DFT results

| crystal | symmetry | system | theory | result |
|---|---|---|---|---|
| 2H-CuYO2 | P63/mmc, #194 | ε_biax = -4.5% in the (0001) plane | GGA-PBEsol | atomic volume 14.2 Å³ per atom |
| MnMgCl4 | P2/m, #10 | - | DFT-LDA | total magnetic moment per atom 0.83 μ_B/atom |
| Pt5Ge | C2/m | - | PET-MAD-S 1.6 (machine-learned potential) | atomic volume 15.5 Å³ per atom |
| IrMo | Pmma, #51 | at the lattice parameters of NbIr | vdW-DF3-opt2 | computed energy gap 0.00 eV |